{"formula": "NdOBr", "sg": "P4/nmm", "xc": "DFT-r2SCAN", "mn* parallel to the (001) plane [m_e]": 0.96, "me* along c [m_e]": 0.96}
{"formula": "V₄Cu₉O₁₈Cl₂", "sg": "#2", "xc": "DFT-r2SCAN", "calculated band-gap energy [eV]": 0.5}